Computed values

## Sc5TiIn6 (Immm, no. 71), (001) facet, d_slab = 13.3 Å
HSE06 results
calculated electronic band gap: 0.00 eV

## Na3GaI4 (I4/mmm, no. 139)
WC results
calculated electronic band gap: 2.13 eV